Simulation summary

Formula; Space group; Functional; Result
gold cadmium iodide Au₂CdI₄; P4̄2m, No. 111; TASK; m_h* (harmonic average over directions) 0.593 m₀
SrPtAs; P63/mmc; HSE06 hybrid DFT; average DOS within approximately ±0.2 eV of the Fermi level 0.541 states/eV per atom